DFT results

Formula	Case	Method	Remark	Most positive thermodynamically stable charge state [e]	Lowest thermodynamically stable charge state [e]
C-type scandia	Ta in an interstitial position	hybrid DFT (HSE06)	a lower state may be missing; this method missed its lab check	5	-1